DFT results

DFT (PBEsol) run on Ni1 Pd1 Si2 in P2_1/m, monoclinic finished: smallest interatomic separation = 2.269 Å